Calculated properties

With PBEsol, we obtain for MgAlB₄ (Immm) an electronic density of states near the Fermi level (within about 0.4 eV) of 0.140 states/eV per atom.
Calculations on Vac_In (q = 0) (site 1 of 2) in In₂AlN₃ (P3m1) (calculated in a cell of 24 atoms) with PBE0 yield a calculated largest energy gap near the Fermi level of 1.382 eV, a calculated energy gap between occupied and unoccupied states of 1.382 eV, a total spin magnetic moment of the cell of 3 Bohr magnetons and a highest spin moment of any atom of 0.579 Bohr magnetons.
With PBE, we obtain for In_Fe (site 3 of 3) in CrFeTe₂ (P3m1) (with 16.7% indium) a ⟨d⟩ from the doped site to its 8 NNs of 3.510 angstrom and a change in cell volume per atom of 6.411 %.
Calculations on a Zr₃C₂N(10-10) slab (P6₃22) (9.7 Å thin film) with LDA yield an electronic density of states near the Fermi level (within about 0.2 eV) of 0.433 states/eV per atom.
Calculations on a two-dimensional (2D) nanosheet of Ge₄STe₂Se with LDA yield an E_vac − E_CBM of 3.6 eV.
With PBEsol, we obtain for a ThCo₂Sn₂(1 0 0) slab (P4/nmm) (4.4 Å thin film) an electronic density of states near the Fermi level (within about 0.2 eV) of 0.930 states/eV per atom, a degree of spin polarisation around EF of -2.46 % and a highest spin moment of any atom of 0.115 Bohr magnetons.
Calculations on YScInN₃ (I4mm) with PBE yield a volume of 13 Å^3/atom.
Calculations on HfTi₃O₈ (Immm) with LDA (remark: doubtful: it includes the strain energy of another functional's geometry) yield an excess enthalpy over a mechanical mixture of P42/mnm TiO₂ and P42/mnm HfO₂ of 18.48 meV per atom.
Calculations on TiSnSi₈C₁₀ (Pm) with LDA yield an excess enthalpy over a mechanical mixture of R3m SnSi₄C₅ and R3m TiSi₄C₅ of -12.39 meV per atom.
Calculations on an antifluorite dicalcium silicide(1 1 1) slab (4.1 Å thin film) with HSE06@PBE yield a calculated minimum direct band gap of 1.379 eV. In experiments on bulk Ca2Si (Pnma), the band gap is 0.9 eV (298 K, from conductivity slope or optical absorption edge, not stated which).
Calculations on Vac_Ba (q = 0) (6-fold site) in Ba₃TiMoO₈ (R3m) (calculated in a cell of 26 atoms) with PBEsol yield a total spin magnetic moment of the cell of 2 Bohr magnetons and a highest spin moment of any atom of 0.478 Bohr magnetons.
Calculations on WReS₂Te₂ (Pm) with r2SCAN+rVV10 (remark: doubtful: it includes the strain energy of another functional's geometry) yield a formation energy of -0.3 eV atom⁻¹.